Calculated properties

According to transition-state theory on r2SCAN+rVV10, a single ruthenium adatom on iridium (111) subjected to 3% in-plane biaxial compression (remark: not checked against measurements; only a scale, as the barrier is under 3 kT) has a jump rate per path along the easiest diffusion direction at 400 °C of 9.8e+10 s⁻¹.
According to B3LYP-D4/C-PCM with no outer waters, aqueous [Ga(C2H6O7P2)(H2O)4]⁺ (octahedral, singlet, ligand bound by 2 phosphoryl O, protonated at alcohol O and phosphoryl O ×2; ligand, in any protonation state: 1-hydroxyethane-1,1-diphosphonate) has a largest harmonic wavenumber of 3794 cm⁻¹.